First-principles data

r²SCAN predicts that an In atom (bonded to 5 O; 3.35 Å from the defect) at an O vacancy holding one H (charge -1; as H on metal; the missing O was bonded to 1 In, 1 Ga and 2 Zn; nearest metals Zn at 1.9 Å, Ga at 1.9 Å, In at 2.3 Å, Zn at 2.4 Å and Ga at 3.5 Å) in a-InGaZnO₄ at a low density of 5.53 g/cm³ (remark: such values missed their lab check, which had only other elements; a learned potential made the glass; it may ionize in a larger cell; metals trap two of the electrons, and in HSE06 such forms are almost never as stable as charge +1) has a quadrupole coupling C_Q of ¹¹⁵In of -96 MHz and a field-gradient asymmetry η of 0.83.